Simulation summary

With HSE, we obtain for the (11-20) face of ordered Hg0.5Zn0.5S (R3m, No. 160) (film thickness 7.9 Å) an EA of 4.1 eV.
Calculations on the (010) face of CaLaCuTe3 (P2_1/m, No. 11) (film thickness 8.6 Å) with HSE03 yield a calculated lowest direct band-gap energy E_dir of 1.898 eV.
Calculations on a thin (110)-oriented layer of Pd2AgGa (thickness ≈ 8 Å) with GGA-PBEsol yield a cell length a of 4.118 angstrom, a cell parameter along the b axis of 7.005 angstrom, an average distance from each atom to its closest neighbor of 2.593 angstrom and a vertical distance between the top and bottom atoms of 6.585 angstrom.
With HSE, we obtain for the (100) surface of RbAgI2 (I-4m2) (6.7 Å film) (remark: doubtful: the cell's symmetry or starting geometry may have kept it from a lower structure) an ionization energy of 5.1 eV.
With r²SCAN, we obtain for Si-site Ni in Zr2Si (dizirconium silicide) (I4/mcm, No. 140) (1/8 substitution) a near-Fermi-level density of states (DOS, window half-width ≈ 0.4 eV) of 0.705 states/eV per atom.
With r²SCAN, we obtain for Ag-site Bi in chalcopyrite AISe (1/8 substitution) a substitution energy E_sub of 2.3 eV.
With HSE, we obtain for Sc2Pd2Ag (P4/mbm, No. 127) a near-Fermi-level density of states (DOS, window half-width ≈ 0.4 eV) of 0.573 states/eV per atom.
With r²SCAN, we obtain for Mo substituting for Mg in Mg3N2 (Ia-3) (1 in 24) a M_tot per cell of 4 μB and a max. atomic spin moment m_s of 1.723 μB.
With r²SCAN+D3(BJ)-ATM, we obtain for O-site Cl (site 3 of 3) in Y2V2O7 (C2/m, No. 12) (1/21 substitution) a M_tot per cell of 7 μB and a max. atomic spin moment m_s of 1.273 μB.
Calculations on Cu3AsS4 (P-43m, No. 215) with GGA-PBEsol yield a near-Fermi-level density of states (DOS, window half-width ≈ 0.4 eV) of 0.385 states/eV per atom.
With GGA-PBEsol, we obtain for In-site Sc in Bi2Te3-type indium sesquitelluride (1/14 substitution) (remark: doubtful: it includes the strain energy of another functional's geometry) a substitution energy E_sub of -2.0 eV.
With r²SCAN, we obtain for neutral Rh on the Mg site in Mg2RhAu (Fm-3m, No. 225) (supercell of 32 atoms) a near-Fermi-level density of states (DOS, window half-width ≈ 0.4 eV) of 0.484 states/eV per atom.